DFT results

trigonal AgAu₂CaZn₂ (P3̄m1, no. 164) was studied in AM05, where its mean density of states in a window of roughly ±0.2 eV centred on EF equals 0.332 states/eV per atom. CdGa2SiO6 (P-3m1) was studied in rVV10, where its bulk modulus B equals 81 GPa. Within HISS, monoclinic LiMg₃O₄Rb (Cm, no. 8) (remark: without LO-TO splitting) is found to have a highest-frequency Γ mode without LO–TO splitting of 652 cm^-1. monoclinic AgAl₂IS₃ (Cm, no. 8) was studied in PBEsol, where its heat of formation equals -0.8 eV per atom. Within mBEEF, rhombohedral Al₂AsIn₂P₃ (R3m, no. 160) ([0001] axis strained uniaxially by +1%) is found to have a theoretical band gap of 1.4 eV. Mg3PdZn2 (P4/mmm) was studied in HSE06, where its mean density of states in a window of roughly ±0.2 eV centred on EF equals 0.269 states/eV per atom. orthorhombic CHf₃N₃Ta (Pmm2, no. 25) was studied in HSE06 (remark: doubtful: the k-mesh, or the interpolation on it, may be too coarse), where its mean density of states in a window of roughly ±0.2 eV centred on EF equals 0.236 states/eV per atom. orthorhombic MgS₃Zn₂ (Cmc2₁, no. 36) was studied in r2SCAN, where its heat of formation equals -1.2 eV per atom. orthorhombic ordered AlP₀.₂₅As₀.₇₅ (Pmm2, no. 25) ([001] axis strained uniaxially by -4.5%) was studied in SOGGA11-X, where its theoretical smallest direct gap equals 3.470 eV. Within PET-OMat-S (machine-learned potential), TiRhPtAl (I-4m2) is found to have a volume per atom of 15 Å3/atom. Cd3Te2Cl2 (I213) (on the lattice of Hg3Te2Cl2) was studied in PBE0-1/3+SOC, where its theoretical band gap equals 3.5 eV. Within r2SCAN+D3(BJ), MgCuAgHfTe4 (I-4) is found to have a total (electronic + ionic) dielectric constant of 10. Within LDA, rhombohedral BeTe₂Zn (R3m, no. 160) (+1.5% biaxial strain parallel to (0001)) is found to have a volume per atom of 25 Å3/atom. Within HISS, monoclinic AgS₆Sb₃ (C2/m, no. 12) is found to have a theoretical smallest direct gap of 1.080 eV and a hole effective mass mh* harmonically averaged over directions of 0.633 m0. rhombohedral CuPtSrZn (R3m, no. 160) was studied in PBEsol, where its theoretical band gap equals 0.0 eV. Within optB86b-vdW, In4NAs3 (Cm) is found to have a theoretical band gap of 0.0 eV. tetragonal Cu₂MnNi (I4/mmm, no. 139) was studied in HISS, where its theoretical band gap equals 0.0 eV. tetragonal BrK₃O₄ (I4/mmm, no. 139) was studied in HSEsol (remark: without LO-TO splitting), where its highest-frequency Γ mode without LO–TO splitting equals 1301 cm^-1. Within rev-vdW-DF2, BaSrI2Br2 (Pmn21) (remark: doubtful: it includes the strain energy of another functional's geometry) is found to have a heat of formation of -2.3 eV per atom. orthorhombic Be₄OS₃ (Amm2, no. 38) was studied in r2SCAN+rVV10, where its volume per atom equals 13 Å3/atom. Cd5S2Se2Te (I-4m2) was studied in HSE06, where its theoretical smallest direct gap equals 1.337 eV. Heusler Co₂FeGe (Fm3̄m, no. 225) ([111] axis strained uniaxially by +1.6%) was studied in MS0, where its volume per atom equals 12 Å3/atom. trigonal BiSbSe₆Sn₃ (P312, no. 149) was studied in HSE06, where its mean density of states in a window of roughly ±0.4 eV centred on EF equals 0.083 states/eV per atom and its highest Γ-point phonon frequency of the simulation cell equals 166.3 cm^-1. Within r2SCAN+SOC, Y2C (P63/mmc) is found to have a mean density of states in a window of roughly ±0.2 eV centred on EF of 0.775 states/eV per atom and an energy relative to the R3̄m phase of 33.31 meV/atom.